Computed values

crystal; symmetry; case; theory; result; measured
rhombohedral LaFeO₃; R-3c; Cd substituting for La, 12.5% Cd doping; PBEsol; "lattice constant a 5.419 Å; lattice constant c 13.07 Å; mean distance from the doped site to its 9 nearest neighbours 2.623 Å; change in volume per atom -0.958 %"; -
hexagonal NbMoSe₄; P-6m2; -; rev-vdW-DF2; "lattice constant a 3.376 Å; lattice constant c 12.90 Å"; -
CdInAlO4; R3m; N substituting for O (site 4 of 4), 1 in 16; PBEsol; "lattice constant a 3.317 Å; lattice constant c 27.14 Å; mean distance from the doped site to its nearest neighbour 1.904 Å; change in volume per atom 0.289 %"; -
orthorhombic SrH₄O₃; Pmc2₁; Ba substituting for Sr, 1 out of 4; PBE+D3(BJ); "lattice constant a 3.743 Å; lattice constant b 6.180 Å; lattice constant c 6.693 Å; mean distance from the doped site to its 20 nearest neighbours 3.022 Å; change in volume per atom 3.684 %"; -
orthorhombic Ta₂NbAl₉; Fmmm; Hf substituting for Ta, 1 out of 6; PBE; "lattice constant a 5.465 Å; lattice constant b 8.628 Å; lattice constant c 16.39 Å; mean distance from the doped site to its 12 nearest neighbours 2.857 Å; change in volume per atom 0.919 %"; -
ZrSnSe₄; -; 2D sheet; PBEsol; "lattice constant a 3.740 Å; lattice constant b 6.634 Å; mean distance to the nearest neighbour 2.680 Å; height between the outermost atoms 3.185 Å; mean distance from Zr to its 6 nearest neighbours 2.688 Å"; -
rhombohedral GeSb₂S₄; R3m; B substituting for Ge, 1 out of 4; rev-vdW-DF2; "lattice constant a 3.962 Å; lattice constant c 37.14 Å; mean distance from the doped site to its 3 nearest neighbours 1.830 Å; change in volume per atom 1.887 %"; -
hexagonal Ru₅Pt; P-6m2; +1.5% biaxial strain in the (0001) plane; PBE; "lattice constant a 2.776 Å; lattice constant c 12.95 Å"; -
tetragonal TiTaCo₆; P4/mmm; -; LDA; "lattice constant a 3.530 Å; lattice constant c 7.034 Å"; -
GaP; -; Ge substituting for Ga, 1 out of 16; PBEsol; "lattice constant a 5.442 Å; mean distance from the doped site to its 4 nearest neighbours 2.381 Å; change in volume per atom 0.265 %"; -
dhcp Pd; -; -; PBEsol; "lattice constant a 2.737 Å; lattice constant c 9.029 Å; density 12.07 g/cm³; mean distance to the nearest neighbour 2.737 Å; shortest distance between two atoms 2.737 Å"; Pd (Fm-3m): density = 12.02 g/cm³ (at STP)
GeSiO4; Pmn21; -; PBEsol; "lattice constant a 2.785 Å; lattice constant b 8.649 Å; lattice constant c 4.301 Å; density 5.281 g/cm³; mean distance to the nearest neighbour 1.814 Å; shortest distance between two atoms 1.792 Å"; -
Al2AsP; P3m1; Sn substituting for P (site 2 of 2), 1 in 8; LDA; "lattice constant a 3.929 Å; lattice constant c 13.03 Å; mean distance from the doped site to its 4 nearest neighbours 2.583 Å; change in volume per atom 2.249 %"; -
trigonal YScInN₃; P3m1; -; PBEsol; "lattice constant a 3.319 Å; lattice constant c 7.942 Å"; -
SrAl2Si2; P-3m1; Cd substituting for Al, 1 in 12; PBEsol; "lattice constant a 4.188 Å; lattice constant c 7.372 Å; mean distance from the doped site to its 4 nearest neighbours 2.647 Å; change in volume per atom 1.070 %"; -
triclinic Nb₂AsP; P1; Hf substituting for Nb (site 2 of 4), 1 out of 12; r2SCAN; "lattice constant a 3.404 Å; lattice constant b 6.315 Å; lattice constant c 6.807 Å; mean distance from the doped site to its 6 nearest neighbours 2.625 Å; change in volume per atom 1.007 %"; -
trigonal TaNbCN; P3m1; Ti substituting for Ta, 1 out of 9; PBE; "lattice constant a 3.034 Å; lattice constant c 5.478 Å; mean distance from the doped site to its 6 nearest neighbours 2.220 Å; change in volume per atom -0.452 %"; -
W3MoS4Te4; P3m1; -; rev-vdW-DF2; "lattice constant a 3.344 Å; lattice constant c 26.49 Å"; -
monoclinic PbGeS₃; P2₁/c; -; rev-vdW-DF2; "lattice constant a 7.242 Å; lattice constant b 10.37 Å; lattice constant c 6.898 Å; density 4.996 g/cm³; mean distance to the nearest neighbour 2.343 Å; β of the conventional cell 105.1 °"; density = 5.05 g/cm³ (monoclinic)
C15b HfNi₅; -; -; PBEsol; lattice constant a 6.579 Å; a = 6.69 Å (fcc)
In5AlN6; Cm; -; PBEsol; "lattice constant a 12.74 Å; lattice constant b 3.455 Å; lattice constant c 8.213 Å"; -
CrGaS2Br2; Pmm2; -; rev-vdW-DF2; "lattice constant a 3.551 Å; lattice constant b 4.819 Å; lattice constant c 7.965 Å; density 4.212 g/cm³; mean distance to the nearest neighbour 2.453 Å; mean spacing of the layers 7.965 Å"; -
IrPd2NiGe2; P-4m2; -; PBE; "lattice constant a 3.729 Å; lattice constant c 6.435 Å"; -
wurtzite GaAs; P6₃mc; Ge substituting for Ga, 1 out of 24; LDA; "lattice constant a 3.961 Å; lattice constant c 6.514 Å; mean distance from the doped site to its 4 nearest neighbours 2.469 Å; change in volume per atom 0.836 %"; -
Bi2Sb2SeSTe4; -; Pb substituting for Sb (site 2 of 2) in a sheet, 1 in 4; PBE; "lattice constant a 4.279 Å; lattice constant b 7.414 Å; height between the outermost atoms 7.451 Å; mean distance from the doped site to its 6 nearest neighbours 3.192 Å; change in area per atom 0.490 %"; -
Pb3Si5; R3m; -; PBE; "lattice constant a 4.285 Å; lattice constant c 42.27 Å; density 5.646 g/cm³; mean distance to the nearest neighbour 2.512 Å; shortest distance between two atoms 2.359 Å"; -
HfSiTe; P4/nmm; Br substituting for Te, 1 in 8; r2SCAN+D3(BJ); "lattice constant a 3.624 Å; lattice constant c 9.969 Å; mean distance from the doped site to its 4 nearest neighbours 2.869 Å; change in volume per atom -0.079 %"; -
rhombohedral TaRu; R-3m; Ti substituting for Ta, 1 out of 16; PBEsol; "lattice constant a 2.925 Å; lattice constant c 12.71 Å; mean distance from the doped site to its 12 nearest neighbours 2.792 Å; change in volume per atom -0.268 %"; -
cubic Laves phase YIr₂; -; Hf substituting for Y, 1 out of 8; r2SCAN; "lattice constant a 7.525 Å; mean distance from the doped site to its 16 nearest neighbours 3.117 Å; change in volume per atom -0.936 %"; -
hexagonal SnGe; P6₃mc; -; PBEsol; "lattice constant a 4.311 Å; lattice constant c 7.086 Å; density 5.573 g/cm³; mean distance to the nearest neighbour 2.642 Å; shortest distance between two atoms other than H 2.642 Å"; -
trigonal CdZnSe₂; P3m1; -; PBE; "lattice constant a 4.207 Å; lattice constant c 6.954 Å; density 5.230 g/cm³; mean distance to the nearest neighbour 2.538 Å; mean distance from Cd to its 4 nearest neighbours 2.651 Å"; -
monoclinic ZnSnO₃; C2/m; Ga substituting for Zn, 1 out of 6; PBE; "lattice constant a 11.46 Å; lattice constant b 3.274 Å; lattice constant c 8.493 Å; mean distance from the doped site to its 4 nearest neighbours 1.904 Å; change in volume per atom 1.627 %"; -